DFT results

We ran PET-OMAD-S+D3(BJ) (machine-learned potential) on CsSnBiI6 [P-31c] (remark: doubtful: it relaxed to a cell whose proportions differ from the given one's by over 8%) and found that its energy of formation is -1.02 eV/atom.